## Si at the coherent Σ3 (112)[1-10] twin STGB of W (bcc), substitutional at W site, 1.36 solute atoms/nm²
LAK + Landauer transport results
remark: the same calculation in r2SCAN missed its lab check on pure metals' clean boundaries; the functionals differ widely on the added resistance; may not be converged
specific resistance added to the clean boundary's: 0.24 fΩ m²
specific resistance: 1.35 fΩ m²
mean electron reflection probability: 49.6 %
Landauer conductance per area: 0.3687 ×10¹⁵ S/m²

## nickel at a Σ3 (112)[1-10] symmetrical tilt grain boundary in face-centered cubic rhodium, substitutional at Rh site, 1.41 solute atoms/nm²
r²SCAN + Landauer transport results
remark: this method missed its lab check on pure metals' clean boundaries; what a magnetic solute adds depends strongly on the functional; the functionals differ on the solute's moment; may not be converged
specific resistance added to the clean boundary's: 0.019 fΩ m²
specific resistance: 0.386 fΩ m²
mean electron reflection probability: 47.2 %
Landauer conductance per area: 1.221 ×10¹⁵ S/m²

## Ta substituting for Al at the Σ11 (113)[1-10] symmetric tilt grain boundary of L1₂ Al$_{3}$Sc, solute coverage 0.9 atoms/nm²
PBEsol + Landauer transport results
remark: the same calculation in r2SCAN missed its lab check on pure metals' clean boundaries; may not be converged
specific resistance added to the clean boundary's: -0.11 fΩ m²
specific resistance: 1.61 fΩ m²
mean electron reflection probability: 48.0 %
Landauer conductance per area: 0.2986 ×10¹⁵ S/m²

## H at the asymmetric 52.2° grain boundary (3 -4 0)/(2 -11 10) (Σ75) in fcc Ir, lowest arrangement found, 3.61 solute atoms per nm²
PBEsol + spin-orbit coupling + Landauer transport results
remark: the same calculation in r2SCAN missed its lab check on pure metals' clean boundaries
specific resistance added to the clean boundary's: 0.002 fΩ m²
specific resistance: 0.614 fΩ m²
mean electron reflection probability (incident from the (3 -4 0) grain): 54.6 %
mean electron reflection probability (incident from the (2 -11 10) grain): 54.0 %
Landauer conductance per area: 0.8845 ×10¹⁵ S/m²

## manganese replacing aluminum at a Σ5 (210)[001] symmetrical tilt boundary in CsCl-structured NiAl, solute coverage 2.73 atoms/nm²
r²SCAN + Landauer transport results
remark: this method missed its lab check on pure metals' clean boundaries; what a magnetic solute adds depends strongly on the functional; may not be converged
specific resistance added to the clean boundary's: 0.112 fΩ m²
specific resistance: 0.929 fΩ m²
mean electron reflection probability: 48.6 %
Landauer conductance per area: 0.5230 ×10¹⁵ S/m²

## fluorite CoSi$_{2}$ Σ9 (221)[1-10] symmetric tilt grain boundary with P replacing Si, solute coverage 2.36 atoms/nm²
LAK + Landauer transport results
remark: the same calculation in r2SCAN missed its lab check on pure metals' clean boundaries; may not be converged
specific resistance added to the clean boundary's: -0.13 fΩ m²
specific resistance: 1.93 fΩ m²
mean electron reflection probability: 60.8 %
Landauer conductance per area: 0.3159 ×10¹⁵ S/m²

## chlorine replacing aluminum at a Σ5 (210)[001] symmetrical tilt boundary in CsCl-structured RuAl, solute coverage 0.84 atoms/nm²
r²SCAN + Landauer transport results
remark: this method missed its lab check on pure metals' clean boundaries; may not be converged
specific resistance added to the clean boundary's: -0.020 fΩ m²
specific resistance: 1.78 fΩ m²
mean electron reflection probability: 70.4 %
Landauer conductance per area: 0.3949 ×10¹⁵ S/m²

## Mn-doped Σ13 (431)[-111] symmetric tilt grain boundary of bcc Mo, substitutional at Mo site, 0.99 solute atoms/nm²
LDA + Landauer transport results
remark: the same calculation in r2SCAN missed its lab check on pure metals' clean boundaries; what a magnetic solute adds depends strongly on the functional; the functionals differ on the solute's moment; may not be converged; its magnetic state is unsure
specific resistance added to the clean boundary's: 0.003 fΩ m²
specific resistance: 0.760 fΩ m²
mean electron reflection probability: 48.5 %
Landauer conductance per area: 0.6390 ×10¹⁵ S/m²